Relaxed structures from a DFT study of these cases:
- C on O's site with added H near the interface of amorphous HfO2 on amorphous InGaZnO4
- C on O's site near the interface of amorphous HfO2 on amorphous InGaZnO4

They can include metastable forms and reference structures, such as a clean host or a free molecule. Learned potentials proposed many of the starting structures, and made any amorphous part.

A periodic cell (CGa20Hf40In20O159Zn20, charge +6), relaxed in r2SCAN:
260
Lattice="11 0 0 0 11 0 0 0 26.3517" pbc="T T T"
In 1.83 9.338 0.034
O 7.672 0.947 0.082
O 5.985 8.53 0.178
O 5.027 0.071 0.383
In 9.315 2.332 0.733
Ga 1.006 4.363 0.656
O 3.343 7.959 0.659
Zn 5.12 2.013 0.934
O 9.941 6.187 1.063
O 0.123 8.485 1.109
O 4.137 4.978 1.585
In 4.546 9.502 1.65
O 7.143 5.599 1.677
O 1.514 5.695 1.711
Zn 6.802 7.541 1.663
In 9.527 9.71 1.834
In 1.975 1.1 1.946
Zn 7.245 0.827 1.988
O 6.684 2.701 1.997
O 1.054 2.986 2.019
O 2.479 10.073 2.096
Ga 0.307 6.965 2.288
O 3.805 1.969 2.401
O 9.21 0.723 2.472
O 9.329 3.728 2.519
Zn 5.756 4.483 2.481
Ga 8.807 5.606 2.526
In 3.313 6.72 2.455
O 8.425 8.092 2.533
Zn 3.01 3.808 2.629
O 5.198 7.812 2.793
O 6.245 10.405 2.847
O 1.636 7.743 3.308
Zn 7.783 3.013 3.501
O 10.323 6.048 3.655
Ga 1.423 9.543 3.671
In 0.2 3.982 3.776
O 10.447 9.446 3.817
O 1.181 0.525 3.916
C 5.822 10.86 3.999
O 5.108 3.913 4.212
O 6.149 1.028 4.343
Zn 4.458 2.115 4.265
O 2.187 4.16 4.345
O 7.731 6.09 4.329
In 10.101 0.503 4.557
In 9.152 7.772 4.591
O 3.694 6.759 4.66
O 5.046 10.099 4.672
In 5.787 7.572 4.81
O 10.543 2.575 5.163
O 7.729 3.365 5.289
O 2.261 9.485 5.332
In 3.827 4.872 5.508
O 7.44 8.684 5.463
O 8.29 0.466 5.648
O 3.8 1.345 5.909
Ga 7.356 5.074 5.858
Ga 2.928 7.879 5.924
In 1.833 0.553 6.086
O 5.752 5.887 6.22
O 10.938 10.621 6.428
Ga 7.668 1.98 6.458
O 9.955 7.504 6.506
O 4.627 8.418 6.588
Ga 7.609 10.046 6.632
Ga 4.517 10.35 6.579
Ga 10.631 3.067 6.942
Zn 0.409 8.706 6.946
O 1.84 7.26 7.223
Zn 4.293 2.548 7.376
O 3.421 4.335 7.441
O 0.148 4.744 7.417
O 8.38 4.955 7.422
O 6.078 10.731 7.453
O 0.897 1.844 7.615
O 6.301 2.498 7.597
Ga 9.846 6.066 7.612
O 9.124 2.223 7.704
O 3.051 10.646 7.651
Zn 5.424 7.052 7.8
Zn 1.879 5.463 8.021
O 8.647 10.021 8.136
In 10.28 0.34 8.344
O 7.121 7.027 8.722
O 0.655 9.426 8.836
Zn 5.911 0.947 9.031
In 7.751 3.503 8.963
Zn 1.865 2.12 9.193
Ga 2.466 9.899 9.205
O 3.852 2.569 9.319
O 4.501 6.25 9.298
O 10.205 6.726 9.364
In 8.026 8.634 9.474
Ga 4.183 4.4 9.675
O 3.731 8.762 9.886
O 2.319 5.324 10.027
O 7.242 1.782 10.16
O 6.116 4.336 10.164
Ga 0.057 8.278 10.165
O 2.155 0.338 10.258
O 10.094 0.824 10.331
Ga 3.175 7.046 10.519
O 9.041 3.928 10.566
In 6.318 6.467 10.63
O 5.033 0.365 10.656
Ga 9.66 5.644 10.804
O 6.522 8.727 10.935
O 9.503 8.976 10.866
O 1.399 2.622 10.962
O 1.528 7.828 11.139
Ga 4.91 9.614 11.102
In 8.338 0.495 11.342
In 3.521 1.624 11.362
Zn 0.645 0.524 11.494
Ga 1.729 4.302 11.561
O 8.225 6.442 11.611
Zn 6.785 3.197 11.716
O 3.727 3.895 11.675
O 0.039 5.111 11.898
O 4.539 6.692 11.889
In 9.861 3.131 12.405
O 0.468 9.922 12.615
O 7.988 2.071 12.818
Ga 4.46 5.121 12.843
In 8.76 8.397 12.795
O 4.335 9.396 12.8
Ga 1.175 8.277 13.033
O 10.954 1.554 13.146
O 6.194 4.453 13.126
O 8.124 10.433 13.072
O 2.969 1.013 13.263
O 10.529 7.402 13.406
O 1.53 3.925 13.465
O 2.075 6.644 13.515
Zn 5.58 8.185 13.516
Zn 7.782 5.692 13.625
O 9.45 4.533 13.929
O 7.263 7.531 13.851
Zn 10.554 10.743 14.021
Hf 0.315 5.591 14.101
Zn 3.336 10.264 14.188
Hf 1.652 2.111 14.334
O 4.211 5.37 14.648
Hf 7.644 0.897 14.665
O 1.926 8.816 14.795
O 5.858 2.212 15.049
Hf 5.682 4.175 15.348
Hf 3.017 7.012 15.317
O 4.731 8.064 15.282
O 9.263 10.928 15.403
O 0.924 0.302 15.539
O 7.341 5.173 15.594
O 8.672 2.354 15.703
O 3.089 2.608 15.742
O 6.36 10.787 15.747
O 0.362 2.849 15.768
O 10.249 5.975 15.836
O 1.692 5.468 15.888
Hf 9.136 4.304 16.146
O 3.776 10.558 16.057
Hf 4.64 1.264 16.439
Hf 10.284 1.268 16.631
Hf 5.707 9.098 16.713
Hf 1.17 9.6 16.709
O 7.379 8.039 16.945
O 2.288 7.753 17.14
O 10.694 8.181 17.129
Hf 1.818 3.395 17.299
O 5.391 4.32 17.302
Hf 0.539 6.335 17.42
O 10.82 4.249 17.611
O 10.442 10.556 17.82
O 8.249 4.661 17.934
O 4.949 7.371 17.872
O 5.836 1.472 18.018
Hf 6.653 6.143 18.097
Hf 8.935 8.739 18.101
O 3.433 2.311 18.21
O 2.246 10.183 18.237
O 1.006 1.816 18.25
O 9.316 1.977 18.286
O 2.05 5.119 18.553
O 5.053 9.869 18.551
O 7.899 10.39 18.581
Hf 3.464 8.44 18.929
Hf 5.157 3.235 19.072
O 8.03 7.187 19.185
Hf 9.711 3.815 19.268
O 10.525 6.067 19.303
Hf 2.448 0.83 19.492
Hf 9.545 0.427 19.585
Hf 6.217 0.226 19.691
O 5.782 5.3 19.709
O 1.593 7.739 19.691
O 9.902 8.819 19.995
O 6.754 2.542 20.126
O 4.455 1.245 20.31
Hf 1.31 5.713 20.34
O 0.403 0.163 20.532
O 8.564 4.832 20.565
O 4.186 7.582 20.642
O 2.853 9.904 20.552
O 9.585 2.209 20.743
O 4.035 3.837 20.688
O 0.361 3.974 20.676
Hf 9.2 6.769 20.85
O 7.99 0.208 20.906
Hf 0.74 9.102 20.985
O 2.144 1.957 21.225
O 5.87 9.92 21.403
Hf 4.57 5.681 21.468
Hf 7.399 3.604 21.664
Hf 0.275 2.211 21.8
O 0.093 7.012 21.766
O 7.791 7.857 21.852
O 2.465 5.905 21.99
Hf 3.975 2.275 22.145
Hf 4.06 9.238 22.088
Hf 7.787 9.846 22.341
O 6.354 5.257 22.358
O 1.996 8.656 22.617
O 9.892 9.615 22.603
O 3.867 0.168 22.796
O 6.015 2.427 22.79
O 8.86 5.736 22.881
O 4.047 4.24 23.098
O 8.528 2.985 23.223
O 4.938 7.487 23.168
Hf 1.434 6.925 23.4
O 0.468 0.849 23.465
O 0.238 3.426 23.49
Hf 7.146 6.807 23.456
O 8.317 0.186 24.002
O 3.026 2.13 24.11
O 7.063 8.816 24.068
Hf 9.625 4.468 24.253
O 5.914 0.322 24.413
Hf 10.241 10.52 24.352
Hf 7.103 2.03 24.46
O 10.947 6.14 24.656
Hf 3.931 0.383 24.794
O 2.898 6.301 24.784
O 3.57 9.38 24.803
O 0.387 8.797 24.897
Hf 1.062 2.148 24.986
Hf 3.982 4.295 24.995
O 5.538 5.782 25.237
O 8.258 6.494 25.23
Hf 4.43 7.533 25.199
O 5.374 2.857 25.551
O 8.158 3.578 25.603
Hf 6.994 10.11 25.612
O 10.572 0.987 25.933
O 2.289 3.644 25.931
Hf 9.944 7.444 25.854
O 10.689 3.614 25.998
O 2.173 0.545 26.12
O 8.965 9.391 26.068
Zn 7.09 5.079 26.176

A periodic cell (CGa20Hf40In20O159Zn20, charge +6), relaxed in HSE06:
260
Lattice="11 0 0 0 11 0 0 0 26.3517" pbc="T T T"
In 1.822 9.348 0.041
O 7.66 0.961 0.094
O 5.98 8.542 0.175
O 5.005 0.077 0.387
In 9.311 2.339 0.71
Ga 1.02 4.354 0.651
O 3.334 7.965 0.668
Zn 5.125 2.014 0.943
O 9.919 6.218 1.056
O 0.116 8.498 1.108
O 4.13 4.997 1.619
In 4.535 9.503 1.637
O 7.138 5.601 1.681
O 1.508 5.713 1.669
Zn 6.788 7.546 1.679
In 9.522 9.695 1.853
Zn 7.257 0.83 2.013
In 1.98 1.101 1.957
O 6.669 2.694 2.038
O 1.057 2.981 2.009
O 2.472 10.08 2.093
Ga 0.303 6.963 2.269
O 3.796 1.967 2.412
O 9.211 0.703 2.479
O 9.335 3.73 2.49
Zn 5.752 4.482 2.497
Ga 8.806 5.614 2.515
In 3.3 6.73 2.453
O 8.417 8.094 2.549
Zn 3.015 3.801 2.638
O 5.185 7.826 2.799
O 6.219 10.406 2.84
O 1.63 7.745 3.283
Zn 7.829 3.017 3.503
O 10.329 6.038 3.632
Ga 1.415 9.535 3.663
In 0.19 3.977 3.756
O 10.444 9.436 3.825
O 1.176 0.517 3.92
C 5.817 10.844 3.996
O 5.062 3.909 4.215
O 6.156 0.999 4.348
Zn 4.476 2.097 4.276
O 2.151 4.196 4.318
O 7.759 6.066 4.325
In 10.108 0.49 4.561
In 9.146 7.751 4.591
O 3.684 6.779 4.657
O 5.051 10.089 4.675
In 5.769 7.593 4.813
O 10.514 2.583 5.141
O 7.683 3.359 5.291
O 2.248 9.475 5.321
In 3.788 4.893 5.471
O 7.441 8.675 5.454
O 8.303 0.468 5.657
O 3.804 1.321 5.925
Ga 7.351 5.074 5.856
Ga 2.93 7.889 5.933
In 1.842 0.52 6.087
O 5.753 5.904 6.188
O 10.942 10.611 6.428
Ga 7.68 1.983 6.464
O 9.95 7.467 6.497
O 4.627 8.418 6.589
Ga 7.609 10.042 6.618
Ga 4.526 10.354 6.584
Ga 10.643 3.047 6.925
Zn 0.396 8.678 6.943
O 1.842 7.244 7.212
Zn 4.31 2.581 7.363
O 3.391 4.324 7.369
O 0.14 4.72 7.418
O 8.356 4.947 7.433
O 6.086 10.718 7.454
O 0.898 1.823 7.598
O 6.317 2.481 7.615
Ga 9.839 6.037 7.612
O 3.043 10.604 7.64
O 9.134 2.221 7.704
Zn 5.422 7.02 7.794
Zn 1.886 5.443 8.011
O 8.648 9.999 8.119
In 10.272 0.321 8.326
O 7.111 7.045 8.736
O 0.653 9.39 8.832
Zn 5.918 0.942 9.036
In 7.755 3.484 8.976
Zn 1.878 2.108 9.17
Ga 2.454 9.877 9.199
O 3.854 2.592 9.309
O 4.496 6.22 9.299
O 10.211 6.673 9.367
In 8.003 8.657 9.474
Ga 4.198 4.39 9.748
O 3.714 8.749 9.9
O 2.321 5.314 10.042
Ga 0.053 8.232 10.146
O 2.148 0.327 10.234
O 7.243 1.771 10.175
O 6.135 4.34 10.182
O 10.09 0.777 10.306
Ga 3.172 7.031 10.523
O 5.001 0.359 10.636
O 9.019 3.904 10.601
In 6.319 6.474 10.623
Ga 9.64 5.623 10.813
O 9.501 8.92 10.846
O 6.512 8.735 10.924
O 1.441 2.61 10.952
O 1.521 7.811 11.137
Ga 4.9 9.612 11.096
In 3.502 1.612 11.345
In 8.36 0.53 11.358
Zn 0.64 0.513 11.476
Ga 1.721 4.29 11.559
O 8.209 6.425 11.614
Zn 6.811 3.224 11.733
O 3.741 3.89 11.687
O 0.023 5.085 11.903
O 4.544 6.677 11.875
In 9.854 3.149 12.454
O 0.46 9.917 12.612
O 8 2.081 12.834
In 8.783 8.409 12.781
O 4.356 9.407 12.801
Ga 4.465 5.125 12.851
Ga 1.167 8.277 13.026
O 10.971 1.573 13.131
O 8.165 10.447 13.062
O 6.193 4.461 13.152
O 2.974 1.018 13.25
O 10.529 7.4 13.403
O 1.538 3.933 13.46
O 2.07 6.654 13.519
Zn 5.608 8.221 13.536
Zn 7.774 5.72 13.643
O 7.294 7.568 13.843
O 9.448 4.55 13.948
Zn 10.578 10.768 14.022
Hf 0.32 5.598 14.104
Zn 3.341 10.267 14.183
Hf 1.671 2.119 14.329
Hf 7.666 0.904 14.682
O 4.207 5.375 14.65
O 1.925 8.822 14.793
O 5.878 2.22 15.074
Hf 3.016 7.023 15.314
O 4.739 8.061 15.286
Hf 5.677 4.181 15.356
O 9.283 10.95 15.407
O 0.937 0.302 15.539
O 7.331 5.185 15.608
O 8.699 2.368 15.709
O 3.108 2.61 15.737
O 0.399 2.843 15.768
O 10.254 5.977 15.839
O 6.388 10.786 15.752
O 1.692 5.483 15.881
O 3.817 10.559 16.045
Hf 9.126 4.321 16.154
Hf 4.654 1.267 16.448
Hf 10.307 1.279 16.641
Hf 5.71 9.104 16.717
Hf 1.165 9.595 16.711
O 7.377 8.036 16.963
O 2.287 7.755 17.135
O 10.696 8.177 17.137
Hf 1.826 3.39 17.297
O 5.394 4.327 17.31
Hf 0.541 6.329 17.419
O 10.816 4.24 17.604
O 10.45 10.555 17.816
O 8.249 4.665 17.943
O 4.953 7.378 17.875
O 5.847 1.475 18.027
Hf 6.653 6.146 18.106
Hf 8.938 8.733 18.11
O 1.019 1.814 18.243
O 3.443 2.304 18.2
O 2.26 10.179 18.224
O 9.327 1.968 18.293
O 2.039 5.117 18.545
O 5.058 9.872 18.548
O 7.91 10.384 18.59
Hf 3.467 8.441 18.927
Hf 5.165 3.229 19.074
O 8.035 7.185 19.193
Hf 9.716 3.805 19.271
O 10.525 6.062 19.302
Hf 2.454 0.822 19.489
Hf 9.556 0.416 19.589
Hf 6.227 0.225 19.693
O 5.783 5.291 19.716
O 1.6 7.734 19.684
O 9.908 8.824 19.997
O 6.75 2.55 20.143
O 4.455 1.238 20.308
Hf 1.3 5.713 20.334
O 0.422 0.151 20.521
O 2.856 9.895 20.54
O 8.575 4.822 20.571
O 4.187 7.577 20.644
O 9.614 2.193 20.737
O 4.042 3.827 20.685
O 0.365 3.971 20.668
O 7.994 0.212 20.902
Hf 9.199 6.765 20.853
Hf 0.751 9.095 20.975
O 2.152 1.952 21.218
O 5.879 9.924 21.396
Hf 4.558 5.668 21.459
Hf 7.373 3.635 21.673
Hf 0.288 2.213 21.799
O 0.099 7.013 21.754
O 7.801 7.869 21.855
O 2.459 5.9 21.98
Hf 3.979 2.261 22.144
Hf 4.073 9.237 22.072
Hf 7.797 9.856 22.342
O 6.335 5.286 22.364
O 2 8.651 22.61
O 9.884 9.636 22.612
O 3.872 0.153 22.806
O 6.009 2.438 22.797
O 8.847 5.747 22.872
O 4.038 4.234 23.084
O 8.503 3.016 23.225
O 4.941 7.538 23.194
Hf 1.439 6.923 23.39
O 0.466 0.862 23.466
O 0.225 3.43 23.485
Hf 7.144 6.831 23.455
O 8.305 0.201 24.011
O 3.024 2.121 24.104
O 7.093 8.832 24.071
Hf 9.619 4.484 24.25
O 5.902 0.337 24.429
Hf 10.235 10.542 24.357
Hf 7.09 2.045 24.466
O 10.938 6.165 24.64
Hf 3.916 0.377 24.804
O 2.897 6.304 24.771
O 3.532 9.387 24.845
O 0.373 8.829 24.911
Hf 1.06 2.159 24.982
Hf 3.982 4.302 24.978
O 5.522 5.792 25.24
O 8.26 6.494 25.218
Hf 4.416 7.543 25.212
O 5.373 2.879 25.559
O 8.16 3.585 25.606
Hf 6.995 10.125 25.611
Hf 9.938 7.466 25.848
O 10.556 1.015 25.917
O 2.296 3.648 25.917
O 10.693 3.63 25.992
O 2.152 0.559 26.13
O 8.956 9.403 26.089
Zn 7.087 5.094 26.175

A periodic cell (CGa20Hf40In20O159Zn20, charge +5, net moment 1 μB), relaxed in HSE06:
260
Lattice="11 0 0 0 11 0 0 0 26.3517" pbc="T T T"
O 7.704 1.106 0.036
O 5.903 8.424 0.062
In 1.825 9.374 0.085
O 5 0.126 0.472
Ga 0.835 4.491 0.626
In 9.357 2.264 0.741
O 3.337 7.986 0.722
O 10.279 5.937 0.887
Zn 5.163 2.051 1.003
O 0.101 8.417 1.139
Zn 6.863 7.606 1.642
In 4.634 9.491 1.612
O 7.288 9.899 1.6
O 4.25 5.024 1.698
O 7.175 5.554 1.696
O 1.628 5.611 1.832
In 9.384 9.63 1.846
In 1.952 1.119 1.955
O 0.994 2.984 1.958
Zn 7.274 0.744 2.086
O 2.378 10.093 2.092
O 6.663 2.595 2.207
Ga 8.949 5.65 2.255
Ga 0.41 6.935 2.315
O 3.745 2.043 2.402
O 9.37 3.752 2.429
O 8.685 7.636 2.389
O 9.306 0.77 2.489
Zn 2.919 3.876 2.491
In 3.396 6.761 2.468
Zn 5.818 4.446 2.61
O 5.296 7.872 2.833
O 1.692 7.755 3.334
Zn 7.949 3.077 3.516
O 10.346 5.98 3.602
In 0.219 3.958 3.736
Ga 1.34 9.534 3.668
O 5.911 0.498 3.826
O 10.351 9.417 3.795
C 5.155 10.545 3.787
O 1.185 0.495 3.974
Zn 4.431 2.11 4.229
O 2.201 4.059 4.315
O 5.186 3.843 4.362
In 10.06 0.512 4.517
O 7.608 6.176 4.546
In 9.128 7.677 4.574
O 4.456 9.975 4.611
O 3.734 6.74 4.654
In 5.837 7.458 4.858
O 10.521 2.585 5.133
O 7.781 3.432 5.315
O 7.405 8.797 5.301
O 8.144 0.572 5.517
In 3.769 4.834 5.471
O 1.939 9.339 5.462
O 3.843 1.269 5.903
Ga 2.911 7.834 5.906
Ga 7.27 5.063 5.981
In 1.793 0.53 6.076
O 5.643 5.828 6.333
O 10.828 10.699 6.402
Ga 7.71 2.053 6.473
O 9.945 7.468 6.492
Ga 7.562 10.118 6.511
O 4.598 8.424 6.582
Ga 4.458 10.338 6.658
Zn 0.426 8.695 6.836
Ga 10.658 3.039 6.912
O 1.882 7.174 7.23
Zn 4.318 2.569 7.344
O 3.327 4.244 7.364
O 0.122 4.713 7.411
O 6.042 10.737 7.424
O 8.325 4.967 7.529
O 0.913 1.828 7.602
O 6.324 2.509 7.613
Ga 9.838 6.036 7.613
O 9.145 2.228 7.71
O 2.967 10.622 7.657
Zn 5.326 7.045 7.838
Zn 1.88 5.403 8.026
O 8.571 10.061 8.045
In 10.242 0.318 8.323
O 7.044 7.101 8.73
O 0.614 9.371 8.778
Zn 5.888 0.968 9.034
In 7.756 3.482 9.013
Zn 1.904 2.091 9.167
Ga 2.399 9.849 9.211
O 3.886 2.568 9.323
O 4.463 6.193 9.333
O 10.212 6.637 9.375
In 7.932 8.734 9.418
Ga 4.198 4.367 9.787
O 3.694 8.735 9.885
O 2.295 5.297 10.073
Ga 0.014 8.218 10.102
O 7.223 1.766 10.178
O 6.135 4.349 10.211
O 2.125 0.298 10.253
O 10.068 0.77 10.302
Ga 3.139 7.017 10.534
O 4.981 0.346 10.628
In 6.311 6.495 10.628
O 8.996 3.892 10.652
Ga 9.627 5.615 10.831
O 9.457 8.92 10.786
O 6.496 8.756 10.927
O 1.465 2.592 10.954
O 1.488 7.839 11.116
Ga 4.869 9.603 11.097
In 8.343 0.545 11.371
In 3.49 1.593 11.361
Zn 0.614 0.521 11.484
Ga 1.706 4.274 11.581
O 8.196 6.428 11.62
O 3.745 3.886 11.71
Zn 6.808 3.258 11.764
O 0.007 5.071 11.923
O 4.527 6.69 11.883
In 9.831 3.159 12.508
O 0.396 9.916 12.61
In 8.772 8.422 12.743
O 4.336 9.415 12.807
O 7.975 2.089 12.852
Ga 4.457 5.143 12.865
Ga 1.136 8.288 13.02
O 10.964 1.582 13.139
O 8.158 10.457 13.07
O 6.184 4.487 13.18
O 2.962 1.02 13.267
O 10.504 7.399 13.393
O 1.528 3.938 13.478
O 2.048 6.673 13.517
Zn 5.602 8.254 13.564
Zn 7.761 5.749 13.676
O 7.29 7.599 13.837
O 9.428 4.572 13.975
Zn 10.563 10.78 14.042
Hf 0.307 5.611 14.124
Zn 3.332 10.274 14.207
Hf 1.667 2.123 14.358
Hf 7.652 0.92 14.708
O 4.189 5.399 14.663
O 1.902 8.842 14.79
O 5.867 2.241 15.103
Hf 2.995 7.052 15.32
O 4.723 8.086 15.303
Hf 5.656 4.204 15.383
O 9.272 10.976 15.425
O 0.929 0.322 15.546
O 7.312 5.209 15.632
O 8.688 2.392 15.721
O 3.101 2.631 15.755
O 0.392 2.864 15.782
O 6.379 10.798 15.767
O 1.674 5.512 15.885
O 10.238 5.994 15.858
O 3.808 10.584 16.061
Hf 9.108 4.343 16.19
Hf 4.646 1.288 16.483
Hf 10.298 1.304 16.666
Hf 5.702 9.118 16.749
Hf 1.152 9.616 16.735
O 7.366 8.046 16.984
O 2.272 7.779 17.141
O 10.682 8.194 17.153
Hf 1.815 3.408 17.324
O 5.375 4.345 17.331
Hf 0.527 6.349 17.442
O 10.799 4.254 17.625
O 10.454 10.574 17.82
O 4.941 7.402 17.894
O 8.231 4.682 17.971
O 5.852 1.496 18.05
Hf 6.644 6.166 18.134
Hf 8.928 8.745 18.138
O 3.44 2.318 18.215
O 2.256 10.203 18.235
O 1.012 1.832 18.254
O 9.312 1.979 18.306
O 2.021 5.143 18.557
O 5.059 9.898 18.568
O 7.905 10.401 18.598
Hf 3.458 8.47 18.959
Hf 5.166 3.243 19.104
O 8.018 7.203 19.225
Hf 9.71 3.813 19.31
O 10.504 6.088 19.317
Hf 2.459 0.837 19.522
Hf 9.563 0.423 19.612
Hf 6.238 0.247 19.73
O 5.78 5.311 19.736
O 1.591 7.764 19.697
O 9.895 8.86 20.003
O 6.753 2.579 20.175
O 4.462 1.266 20.328
Hf 1.28 5.745 20.359
O 0.44 0.16 20.522
O 2.875 9.935 20.549
O 8.575 4.829 20.611
O 9.648 2.189 20.736
O 4.046 3.849 20.702
O 0.364 3.992 20.677
O 4.193 7.616 20.664
O 8.006 0.222 20.919
Hf 9.173 6.778 20.898
Hf 0.728 9.122 21.007
O 2.159 1.971 21.242
O 5.889 9.964 21.429
Hf 4.546 5.699 21.48
Hf 7.328 3.679 21.724
Hf 0.296 2.227 21.832
O 0.085 7.032 21.762
O 7.794 7.893 21.893
O 2.458 5.946 21.981
Hf 4.076 9.286 22.101
Hf 3.987 2.294 22.183
O 6.313 5.342 22.393
Hf 7.811 9.878 22.397
O 2.009 8.688 22.604
O 9.933 9.631 22.6
O 5.993 2.45 22.835
O 3.891 0.198 22.856
O 8.808 5.773 22.914
O 4.014 4.27 23.085
O 8.51 3.014 23.205
O 4.944 7.616 23.219
Hf 1.44 6.965 23.418
O 0.499 0.876 23.481
O 0.235 3.44 23.484
Hf 7.146 6.879 23.537
O 8.375 0.233 24.001
O 7.168 8.867 24.125
O 3.072 2.19 24.172
Hf 9.601 4.464 24.253
Hf 10.262 10.523 24.373
O 5.956 0.312 24.543
Hf 7.128 2.038 24.517
O 10.939 6.139 24.59
O 2.859 6.322 24.783
Hf 3.968 0.413 24.863
O 0.467 8.753 24.897
O 3.51 9.434 24.902
Hf 1.074 2.165 25.016
Hf 3.936 4.288 24.988
O 5.492 5.793 25.2
Hf 4.394 7.569 25.211
O 8.283 6.537 25.304
O 5.353 2.897 25.611
O 8.131 3.648 25.573
Hf 10.026 7.447 25.839
Hf 7.09 10.112 25.786
O 10.63 0.939 25.942
O 10.647 3.533 25.947
O 2.198 3.779 25.929
O 9.111 9.391 25.967
O 2.2 0.611 26.147
Zn 7.007 5.089 26.18
